## orthorhombic IrSi (Pnma), stoichiometric composition
r2SCAN + transition-state theory with r2SCAN vibrations results
remark: this method missed its lab check on diffusion in compounds; the perfect crystal would probably distort at 0 K; a lower path may exist; the crystal distorts easily, so it may depend on the cell; may not be converged with the cell's size
local Arrhenius slope −kB ∂ln D/∂(1/T) at 300 °C for net-transport, non-tracer D of whole formula units along c: 4.15 eV
log10 Dc of whole formula units (Dc in cm²/s, net transport along c, not tracer) at 100 °C: -58.2
log10 Dc of whole formula units (Dc in cm²/s, net transport along c, not tracer) at 300 °C: -38.6
log10 Dc of whole formula units (Dc in cm²/s, net transport along c, not tracer) at 400 °C: -33.2
D0,c(formula unit), net transport, not tracer: 0.008 cm²/s
ΔV* of the net-transport diffusivity of whole formula units (not tracer), along c: 0.62 atomic volumes

## monoclinic Al8Mo3 (C2/m), stoichiometric, monoclinic cell with β = 101°
PBEsol + transition-state theory with r2SCAN vibrations results
remark: the same calculation in r2SCAN missed its lab check on diffusion in compounds; a lower path may exist
local Arrhenius slope −kB ∂ln D/∂(1/T) at 300 °C for net-transport, non-tracer D of whole formula units along c: 5.01 eV
log10 Dc of whole formula units (Dc in cm²/s, net transport along c, not tracer) at 100 °C: -67.2
log10 Dc of whole formula units (Dc in cm²/s, net transport along c, not tracer) at 300 °C: -43.7
log10 Dc of whole formula units (Dc in cm²/s, net transport along c, not tracer) at 400 °C: -37.2

## trigonal Ni2Al3 (P-3m1), Ni excess of 0.2 at.%
PBEsol + transition-state theory with r2SCAN vibrations results
remark: the same calculation in r2SCAN missed its lab check on diffusion in compounds; leaves out a mechanism that could be faster; a lower path may exist
activation energy for net-transport (non-tracer) diffusion of whole formula units in the basal plane at 300 °C: 3.18 eV
log10 D of whole formula units (D in cm²/s, net transport, not tracer) at 100 °C, perpendicular to the c axis: -45.1
log10 D of whole formula units (D in cm²/s, net transport, not tracer) at 300 °C, perpendicular to the c axis: -30.1
log10 D of whole formula units (D in cm²/s, net transport, not tracer) at 400 °C, perpendicular to the c axis: -26.0

## orthorhombic Al3Ni (Pnma), Al excess of 0.2 at.%
r2SCAN + transition-state theory with r2SCAN vibrations results
remark: this method missed its lab check on diffusion in compounds; leaves out a mechanism that could be faster; a lower path may exist
activation energy for net-transport (non-tracer) diffusion of whole formula units along the a axis at 300 °C: 2.70 eV
log10 Da of whole formula units (Da in cm²/s, net transport along a, not tracer) at 100 °C: -37.9
log10 Da of whole formula units (Da in cm²/s, net transport along a, not tracer) at 300 °C: -25.1
log10 Da of whole formula units (Da in cm²/s, net transport along a, not tracer) at 400 °C: -21.6
D0 for net transport of whole formula units (not tracer), ∥ a: 0.04 cm²/s
ΔV* for diffusion of whole formula units ∥ a (net transport, not tracer): 0.51 atomic volumes

## cubic NiSi2 (Fm-3m), stoichiometric composition
r2SCAN + transition-state theory with r2SCAN vibrations results
remark: this method missed its lab check on diffusion in compounds; which defect holds an off-stoichiometry is unsure; leaves out a mechanism that could be faster
Ea of the formula-unit net-transport diffusivity (not tracer) at 300 °C: 2.90 eV
log10[Df.u. (cm² s⁻¹)] for net mass transport of complete formula units, not tracer diffusion, at 100 °C: -38.1
log10[Df.u. (cm² s⁻¹)] for net mass transport of complete formula units, not tracer diffusion, at 300 °C: -24.5
log10[Df.u. (cm² s⁻¹)] for net mass transport of complete formula units, not tracer diffusion, at 400 °C: -20.7
pre-exponential factor of the net-transport (non-tracer) diffusion coefficient of whole formula units: 10 cm²/s
formula-unit diffusion activation volume for net mass transport, not tracer diffusion: 0.73 atomic volumes

## orthorhombic NiSi (Pnma), Ni excess of 0.2 at.%
PBEsol + transition-state theory with r2SCAN vibrations results
remark: the same calculation in r2SCAN missed its lab check on diffusion in compounds; a lower path may exist
Ea(Df.u., ∥ b, 300 °C) for net transport of whole formula units, non-tracer: 1.56 eV
log10[Df.u. (cm² s⁻¹)] for net mass transport, not tracer diffusion, at 100 °C, ∥ b: -26.9
log10[Df.u. (cm² s⁻¹)] for net mass transport, not tracer diffusion, at 300 °C, ∥ b: -19.3
log10[Df.u. (cm² s⁻¹)] for net mass transport, not tracer diffusion, at 400 °C, ∥ b: -17.2

## orthorhombic HfAl (Cmcm), Al excess of 0.2 at.%
RPBE + transition-state theory with r2SCAN vibrations results
remark: the same calculation in r2SCAN missed its lab check on diffusion in compounds; a lower path may exist
local Arrhenius slope −kB ∂ln D/∂(1/T) at 300 °C for net-transport, non-tracer D of whole formula units along c: 3.62 eV
log10 Dc of whole formula units (Dc in cm²/s, net transport along c, not tracer) at 100 °C: -51.1
log10 Dc of whole formula units (Dc in cm²/s, net transport along c, not tracer) at 300 °C: -34.3
log10 Dc of whole formula units (Dc in cm²/s, net transport along c, not tracer) at 400 °C: -29.6

## cubic Ni3Si (Pm-3m), Ni excess of 0.2 at.%
r2SCAN + transition-state theory with r2SCAN vibrations results
remark: this method missed its lab check on diffusion in compounds; uses lower magnetic states in which it wasn't relaxed
Ea of the formula-unit net-transport diffusivity (not tracer) at 300 °C: 3.27 eV
log10[Df.u. (cm² s⁻¹)] for net mass transport of complete formula units, not tracer diffusion, at 100 °C: -46.0
log10[Df.u. (cm² s⁻¹)] for net mass transport of complete formula units, not tracer diffusion, at 300 °C: -30.6
log10[Df.u. (cm² s⁻¹)] for net mass transport of complete formula units, not tracer diffusion, at 400 °C: -26.3
pre-exponential factor of the net-transport (non-tracer) diffusion coefficient of whole formula units: 0.01 cm²/s
formula-unit diffusion activation volume for net mass transport, not tracer diffusion: 0.90 atomic volumes